Calculations on an O atom (bonded to 3 Ga; 2.75 Å from the defect) at an O vacancy (charge +2; the missing O was bonded to 2 Ga and 2 Zn; nearest metals Zn at 2.1 Å, Ga at 2.3 Å, Ga at 2.4 Å, Zn at 2.4 Å and Ga at 2.9 Å) in a-InGaZnO4 (low density, 5.53 g/cc) with LAK on r²SCAN geometries (remark: such values missed their lab check; a learned potential made the glass) yield a ¹⁷O quadrupole coupling constant (C_Q) of 5.43 MHz.